HSE predicts that C on Si's site near the interface of nitrided SiO2 on 4H-SiC(11-20) (0.9 Å into the 4H-SiC from interface 2, at a site bonded to 1 C + 2 N + 1 O) (remark: one site in one model; one charge is only metastable; this method missed its lab check) has an E(0/-1) − E_V in terms of the 4H-SiC valence band edge of 3.63 eV, a depth of the 0/-1 charge transition level below the conduction band edge of 4H-SiC of -0.49 eV, a Fermi level above the amorphous SiO2 VBM at which charge states 0 and -1 have equal formation energy of 6.22 eV, an E_CBM(a-SiO2) − ε(0/-1) of 1.25 eV, an E(-1/-2) − E_V in terms of the 4H-SiC valence band edge of 3.83 eV and a depth of the -1/-2 charge transition level below the conduction band edge of 4H-SiC of -0.69 eV.